| compound | space group | system | method | remark | result |
|---|---|---|---|---|---|
| tetragonal Ga3Al2N2P3 | #119 | neutral antisite Ga on the Al sublattice, supercell size: 50 atoms, reference: pure elements | PBEsol | - | formation enthalpy 0.93 eV |
| MgCN2 | R-3m | Ga substituting for Mg, 12.5% Ga | HSE06 | - | calculated widest DOS gap near the Fermi level E_F 2.944 eV; calculated electronic gap between occupied and empty levels 0.000 eV |
| InAl4N5 | I-4 | (100) surface, 7.1 Å film | PET-OMat-S (machine-learned potential) | - | specific surface energy 3.14 J/m^2 |
| scheelite-type KRuO4 | - | Cs at the K position, 1 of 4 replaced | r²SCAN | - | near-Fermi-level density of states (DOS, window half-width ≈ 0.4 eV) 0.398 states/eV per atom; spin polarisation in the vicinity of the Fermi level 80.68 %; M_tot per cell 4 μB; maximum local spin moment 0.446 μB |
| rhombohedral In2Sb2S3Te3 | #160 | P at the S position (site 3 of 3), 1 of 12 replaced | r2SCAN+D3(BJ) | - | a-axis length 4.042 angstrom; unit cell dimension c 57.53 angstrom; doped-site bond distance d_avg, averaged over the 3 nearest neighbours 2.566 angstrom; relative change in mean atomic volume -0.267 % |
| InGa2AlO6 | R-3 | neutral Al vacancy, 40-atom cell, from the pure elements | r²SCAN | - | formation enthalpy 13.40 eV |
| tetragonal Ti5Ru4Zn | #123 | - | PBEsol | without LO-TO splitting | ω_max(Γ) 363 cm^-1 |
| orthorhombic V3RuRh4 | #38 | Ti at the vanadium position (site 1 of 3), 1 of 12 replaced | HISS | - | spin polarisation in the vicinity of the Fermi level 16.26 %; maximum local spin moment 2.355 μB |
| hexagonal Hf2Co12Si7 | #174 | neutral Co vacancy (9-fold site), supercell size: 42 atoms, reference: pure elements | r2SCAN+rVV10 | doubtful: it includes the strain energy of another functional's geometry | formation enthalpy 1.51 eV |
| Ti2Co4Al3 | P-3m1 | neutral Co vacancy (14-fold site), 36-atom cell | PBEsol | - | near-Fermi-level density of states (DOS, window half-width ≈ 0.4 eV) 0.573 states/eV per atom; M_tot per cell 0.000 μB; maximum local spin moment 0.000 μB |
| triclinic Hf2ZnSi | #2 | Pb at the Si position, 1 of 8 replaced | r²SCAN | - | near-Fermi-level density of states (DOS, window half-width ≈ 0.4 eV) 0.510 states/eV per atom |
| orthorhombic Sr2MgPd3Ge4 | #21 | Ba at the Sr position, 1 of 6 replaced | PBEsol | - | near-Fermi-level density of states (DOS, window half-width ≈ 0.4 eV) 0.487 states/eV per atom |